First-principles data

1. monoclinic SiO₂ in C2/c: r²SCAN 3p orbital population per Si atom (occupied states) 0.9, DOS-weighted average of E − E_VBM over occupied Si 3p states -4.53 eV, 2p orbital population per O atom (occupied states) 5.2, DOS-weighted average of E − E_VBM over occupied O 2p states -2.64 eV
2. triclinic Am₂(C₂O₄)₃·6H₂O in P-1: r2SCAN+rVV10 Am-projected spin moment magnitude from a calculation with spin-orbit coupling 5.34 Bohr magnetons, total m_s (with SOC) 5.85 μB per formula unit
3. triclinic C₁₆H₁₈ClN₃O in P-1: r2SCAN+rVV10 E_above_hull 198 meV/atom, crystal binding energy relative to isolated atoms 4.84 eV per atom, crystal density 1.43 g cm⁻³
4. orthorhombic Al₂SnO₄F₂ in Pnma: r²SCAN energy separation ΔE to the next valence band 0.00 eV
5. Ta12O29(AsO4) in C2: r²SCAN 2p orbital population per O atom (occupied states) 4.9, band center ε_2p − E_F of occupied O states -2.52 eV
6. tetragonal MgPd₂Al in P4/mmm: r²SCAN hyperbolic window width 0.00 eV, mean imaginary dielectric constant ε₂ due to interband transitions at wavelengths of 800 to 2500 nm 13
7. hexagonal Ag₂InGa₂ in P6₃/mmc: r²SCAN real relative permittivity (n² − k²) at 633 nm -25, imaginary permittivity ε″ at 633 nm 32
8. trigonal NaSrCeF₆ in P3: r2SCAN+U CB1–CB2 separation within the CBM spin channel 0.04 eV, density-of-states mass m_d* for holes 44 m₀, effective valence band density of states (300 K) 7.3e+21 cm^-3
9. monoclinic SrZnCmRuO₆ in Pc: r²SCAN m*_h,b 6.2 m₀, hole mass 6° off the c-axis 9.0 m₀, hole effective mass at 6° from the normal to the bc plane 22 m₀
10. rhombohedral Ba₃La₄O₉ in R3: r²SCAN average QTAIM atomic volume of Ba 27.0 Å³, average QTAIM atomic volume of La 19.6 Å³, average QTAIM atomic volume of O 17.4 Å³
11. cubic Ca₃Ru₄Ge₄ in I-43m: r²SCAN bulk modulus B_0 117 GPa
12. tetragonal CrFe₂Ni in I-4m2: r²SCAN imaginary dielectric function ε_2 (interband only) at 3 eV 24, imaginary dielectric function ε_2 (interband only) at 5 eV 7.3
13. rhombohedral V₃W₃Al₂ in R32: r²SCAN G 95.8 GPa, Young's modulus of elasticity 250 GPa, Poisson's ratio σ 0.31, crystal density 10.9 g cm⁻³, bulk modulus −V(∂P/∂V) 217 GPa, A^U 0.43
14. orthorhombic InGa₄I₅ in Immm: r2SCAN+rVV10 effective electron mass in the c direction 0.29 m₀, electron effective mass along the b axis 0.31 m₀, m_e*[100] 0.32 m₀
15. rhombohedral Ba₂IrGa₂ in R-3m: r2SCAN+rVV10 D(E_F) 0.71 per eV per atom
16. hexagonal Mg₃Rh₂IrSn₃ in P-62m: r²SCAN density of states at the Fermi energy including spin-orbit interaction 0.42 per eV per atom
17. LaAg3Se3 in R-3: r2SCAN+rVV10 shifted to the HSE06 gap refractive index for 589 nm light polarised normal to the c axis 3.09, n (E ∥ c, λ = 589 nm) 3.37
18. cubic MgTiCoPt in F-43m: r²SCAN D(E_F) 0.33 per eV per atom
19. W2Mn3Fe in P63/mmc: r²SCAN bulk modulus B_0 178 GPa
20. orthorhombic Co₂PdP in Cmcm: r²SCAN volume-normalized absorption cross section of a small nanosphere in water (400–700 nm) 17 μm²/μm³, volume-normalized absorption cross section of a small nanosphere in water (700–1350 nm) 4.8 μm²/μm³
21. monoclinic MgAg₈Ga₂ in C2/m: r²SCAN ⟨q_Bader⟩(Mg) 1.57 e, ⟨q_Bader⟩(Ag) -0.25 e, ⟨q_Bader⟩(Ga) 0.23 e
22. tetragonal Zr₁₂InAl₃ in P4/mmm: r²SCAN volume-normalized absorption cross section of a small nanosphere in water (400–700 nm) 14 μm²/μm³, volume-normalized absorption cross section of a small nanosphere in water (700–1350 nm) 4.3 μm²/μm³
23. Hf2ZrIrCu2Al3 in Amm2: r²SCAN calculated SOC-corrected band gap 0.00 eV
24. Rb2KAlAs2 in Ibam: r2SCAN+rVV10 c-axis hole mass m_h,c 0.66 m₀, a-axis hole effective mass 1.1 m₀, m*_h,b 17 m₀